DFT results

r2SCAN+rVV10 run on freestanding HfO₂ membrane with (011) faces and 8 cation layers, derived from the polar oIII polymorph (Pca2_1), clean slab at -3% equibiaxial strain, polar axis along [001] (remark: not checked against measurements; it may have no barrier to the lower form; only metastable) finished: average bond length in cation layer 1 from the positive polar surface = 2.028 Å, average bond length in cation layer 2 from the positive polar surface = 2.097 Å, average bond length in cation layer 3 from the positive polar surface = 2.087 Å, average bond length in cation layer 4 from the positive polar surface = 2.104 Å, average bond length in cation layer 5 from the positive polar surface = 2.101 Å, average bond length in cation layer 6 from the positive polar surface = 2.106 Å
r2SCAN+rVV10 run on unsupported (110) nanosheet comprising 8 cationic layers of m-Hf₀.₅Zr₀.₅O₂ (P21/c), alternating Hf and Zr planes, 4 H₂O adsorbed per 38 Å² cell on each surface (remark: not checked against measurements; some molecules are loosely bound and turn easily; sensitive to the arrangement of H) finished: layer-averaged bond length for cation layer 1 (layer 1 at the face with the higher vacuum level) = 2.132 Å, layer-averaged bond length for cation layer 2 (layer 1 at the face with the higher vacuum level) = 2.132 Å, layer-averaged bond length for cation layer 3 (layer 1 at the face with the higher vacuum level) = 2.135 Å, layer-averaged bond length for cation layer 4 (layer 1 at the face with the higher vacuum level) = 2.135 Å, layer-averaged bond length for cation layer 5 (layer 1 at the face with the higher vacuum level) = 2.136 Å, layer-averaged bond length for cation layer 6 (layer 1 at the face with the higher vacuum level) = 2.135 Å
r2SCAN+rVV10 run on unsupported (100) nanosheet comprising 6 cationic layers of m-ZrO₂ (P21/c), surface loading of 2 H₂O for every 28 Å² of each face (remark: not checked against measurements) finished: average bond length in cation layer 1 from the surface (averaged over both surfaces) = 2.148 Å, average bond length in cation layer 2 from the surface (averaged over both surfaces) = 2.141 Å, average bond length in cation layer 3 from the surface (averaged over both surfaces) = 2.143 Å
r2SCAN+rVV10 run on brookite TiO₂(100) (Pbca, free-standing slab, 2 cation layers), indices based on a 9.2 × 5.4 × 5.1 Å unit cell, bare surfaces (remark: not checked against measurements; the film left that phase as it relaxed, and what it became depends on the search) finished: average bond length in cation layer 1 from the surface (averaged over both surfaces) = 1.849 Å